{"compound": "hydroxylated monoclinic HfO2(-111), with 2.3 terminal OH and 2.3 bridging OH per nm²", "system": "reaction O-H* + HfCl4 → O-HfCl3* + HCl at a full inhibitor layer of butanethiol (bound by BuSH + OH* → C4H9S* + H2O; 3.8 per nm²), 1.31 nm² cell", "method": "r2SCAN+rVV10", "remark": "not checked against measurements; other bonds change too", "E(separated products) − E(separated reactants) [eV]": -0.15}